Task: estimate the HSE06 result for a (010)-oriented K$_2$BC$_3$N$_3$ surface [Fdd2, No. 43] (t$_{film}$ = 10.0 Å).
Answer: electron affinity 0.98 eV